Calculated properties

V_N+OH defect near the interface of a Si3N4 layer on Si(001), depth in Si = 0.1 Å, relative to interface 1 by HSE06 hybrid DFT (remark: one site in one model; the passivant doesn't stay bonded at the defect) → M_tot (spin) for charge state -2 0.00 μ_B
pristine (111) facet of Al, ordered monolayer of the phosphonic acid C4H11O3P (R-PO(OH)2 → RPO3H* + ½ H2, R = butyl), 1-molecule cell, 3.63 molecules/nm² by r2SCAN+rVV10 on rev-vdW-DF2 geometries (remark: this kind of calculation missed its lab check; such changes were mostly too negative; a thicker slab binds a little more weakly) → ΔΦ -1.81 eV
reaction Rh(acac)(cod)* → Rh(CH3C(O)CHC(CH2)O)(cod)* + H* on Rh(211) precovered with 7.9 NH per nm², 1.78 nm² cell, acac: acetylacetonate, cod: 1,5-cyclooctadiene by harmonic transition-state theory on rev-vdW-DF2 (remark: this method missed its lab check on clean surfaces' barriers; any barrier to entering the layer is left out; may be too fast, as any rise to the separated fragments isn't counted) → common logarithm of the reaction probability per surface collision from the gas phase at 300 °C, layer blocking not included -4.4
cubic (zinc-blende) ZnS(110) with a 1:1 H2S:top-layer Zn ratio, one third of the H2S split to SH + H, C atom (in C2H6S; bonded to 3 H and C) of reacted EtSH (bonded to the surface, from which H2S came loose), adsorption density 0.82 nm⁻² by HSE06 ΔSCF on r2SCAN+rVV10 geometries (remark: its lab check passed, but had no case like this; the surface is metastable, as it has a lower form; other products may be lower) → C 1s binding energy (referenced to the vacuum level of the adsorbate-free surface, calibrated to one measured line) 290.10 eV
4H-SiC, hydrogen–titanium complex (H(i)–Ti(Si)), 4H polytype, charge 0, spin 1/2, on the quasi-cubic site of Si, about Cs symmetry, nucleus: C with 4 Si at 1.89 to 1.91 Å, 5.15 Å from the atom with the most spin by r2SCAN on HSE06 geometries (remark: this charge is never the stable one; in a test radical the isotropic part was over 25% off the all-electron value) → ¹³C isotropic hyperfine parameter a_iso 12.3 MHz, dipolar part of the ¹³C hyperfine interaction, (A∥ − A_iso)/2 1.23 MHz
amorphous multicomponent oxide with In, Ga and Zn cations in a mole ratio of 1:2:1, O atom (bonded to 1 In, 2 Ga and 1 Zn; to 1 In and 2 Ga without the defect; 3.71 Å from the defect) at interstitial H (charge +1; as a hydroxyl; nearest metals Zn at 2.4 Å, Ga at 2.5 Å, In at 2.7 Å, Zn at 2.8 Å and Zn at 2.9 Å) by HSE06 on r2SCAN geometries (remark: such values missed their lab check; a learned potential made the glass; the sign means little, as η is near 1) → ¹⁷O QCC (C_Q) 2.73 MHz
atomic H adsorbed on Ru(0001) precovered with 1.9 Me-amd per nm², 1.59 nm² cell, Me-amd: N,N'-dimethylacetamidinate by RPBE//rev-vdW-DF2 (remark: the same calculation in rev-vdW-DF2 missed its lab check on clean surfaces; the clean surface's cell may differ in width) → adsorption energy difference from the bare surface (positive if weaker) -0.13 eV
OH-terminated α-cristobalite SiO2(101) bearing 4.9 single Si–OH groups per square nanometer, surface O atom (bonded to Si, and to In of the adsorbate; 0.4 Å below the adsorbate-free surface's top heavy atom) beside the adsorbed product of the step O-InCl2* + Sb(SiMe3)3 → O-InCl(Sb(SiMe3)2)* + SiMe3Cl (earlier: InCl3 monomer binds at O-H and loses Cl as HCl), adsorption density 0.61 nm⁻² by r2SCAN on r2SCAN+rVV10 geometries (remark: the product may have lower forms) → O Bader charge (ground state) -1.48 e